First-principles data

At the r²SCAN level, Mg2Rh3In (Cmmm, No. 65) (uniaxially strained by -0.75% along [100]) shows a near-Fermi-level density of states (DOS, window half-width ≈ 0.2 eV) of 0.371 states/eV per atom, a strain energy of 0.532 meV/atom and an axial stress under uniaxial loading (tensile positive) of -1.487 GPa.
At the DFT-LDA level, LaCu2Sn3 (P6/mmm) (remark: doubtful) shows a near-Fermi-level density of states (DOS, window half-width ≈ 0.2 eV) of 0.402 states/eV per atom.
According to GGA-PBEsol, SrCuAsF (P4/nmm, No. 129) (strained +1.12% in shear between [100] and [001]) has a near-Fermi-level density of states (DOS, window half-width ≈ 0.2 eV) of 0.364 states/eV per atom, a strain energy of 0.284 meV/atom and a shear component of the stress tensor of 0.463 GPa.
At the WC level, Cr4N (Cmmm) shows a near-Fermi-level density of states (DOS, window half-width ≈ 0.2 eV) of 1.112 states/eV per atom.
According to HSE, TiAlC2 (P3m1, No. 156) (using the WAlC2 cell parameters) has a near-Fermi-level density of states (DOS, window half-width ≈ 0.2 eV) of 0.042 states/eV per atom, a spin polarization near EF of -99.90 % and a maximum local spin moment of 0.403 μB.
According to PBEsol+SOC, InSnCu4 (F-43m, No. 216) (using the InNbCu4 cell parameters) has a near-Fermi-level density of states (DOS, window half-width ≈ 0.2 eV) of 0.231 states/eV per atom.
According to r²SCAN, Sr3Zn (P4/mmm, No. 123) has a near-Fermi-level density of states (DOS, window half-width ≈ 0.2 eV) of 0.938 states/eV per atom, an average electron speed at the Fermi level of 3.554 10⁵ m/s, a ħω_p (directional average) of 3.360 eV, an intraband plasma energy for polarisation parallel to the basal plane of 3.189 eV, a c-axis Drude plasma frequency of 3.677 eV and an orientation-averaged ρλ product of 22.83 10⁻¹⁶ Ω m².
According to GGA-PBEsol, PdCuSi2 (P4/mmm, No. 123) has a near-Fermi-level density of states (DOS, window half-width ≈ 0.2 eV) of 0.394 states/eV per atom, a ħω_p (directional average) of 8.236 eV, an intraband plasma energy for polarisation parallel to the basal plane of 8.214 eV, a c-axis Drude plasma frequency of 8.280 eV, an orientation-averaged ρλ product of 6.710 10⁻¹⁶ Ω m² and a basal-plane ρλ of 6.689 10⁻¹⁶ Ω m².
At the HSE level, Ir2Ni (P-3m1, No. 164) (uniaxially strained by +2% along [11-20]) shows a near-Fermi-level density of states (DOS, window half-width ≈ 0.2 eV) of 0.514 states/eV per atom, a spin polarization near EF of 11.66 %, a maximum local spin moment of 1.265 μB, a strain energy of 7.565 meV/atom and an axial stress under uniaxial loading (tensile positive) of 8.911 GPa.
At the r²SCAN level, VWS2Te2 (P3m1) (on the lattice of NbWS2Te2) shows a near-Fermi-level density of states (DOS, window half-width ≈ 0.2 eV) of 0.144 states/eV per atom, a spin polarization near EF of 66.88 % and a maximum local spin moment of 1.144 μB.
According to LAK, MgZr2Rh (P4mm, No. 99) has a near-Fermi-level density of states (DOS, window half-width ≈ 0.2 eV) of 0.439 states/eV per atom and an average electron speed at the Fermi level of 4.290 10⁵ m/s.
At the HSE level, Pb4C3Ge (I-42m, No. 121) shows a near-Fermi-level density of states (DOS, window half-width ≈ 0.2 eV) of 0.032 states/eV per atom.